## amorphous Si₃N₄ surface with 4.3 NH₂ nm⁻² and 4.3 NH nm⁻², reaction N-H* + MoO2Cl2 → N-MoO2Cl* + HCl at a full inhibitor layer of 1,2,4-triazole (bound by triazole + NH2* → C2H2N3* + NH3; 3.4 per nm²), in-plane cell area 1.16 nm²
r2SCAN+rVV10 results
remark: one patch of a glass that a learned potential made; the slab has a lower form
reacting Mo-N distance at the transition state: 2.16 Å
reacting N-H distance at the transition state: 1.53 Å
reacting Mo-Cl distance at the transition state: 2.84 Å
reacting H-Cl distance at the transition state: 1.41 Å

## bare Mo(110), reaction [C5H14NSi]* + Mo(NMe2)4 → NMe2* + [C5H14NSi]Mo(NMe2)3* (Mo(NMe2)4 = tetrakis(dimethylamido)molybdenum) at a full inhibitor layer of (dimethylamino)trimethylsilane (bound by SiMe3(NMe2) → SiC5H14N* + ½ H2; 2.0 per nm²), 1.54 nm² cell
r2SCAN+rVV10 results
remark: an unconfirmed saddle
reacting Mo-N distance at the transition state (shortest of 3): 2.35 Å
reacting Mo-N distance at the transition state (longest of 3): 2.82 Å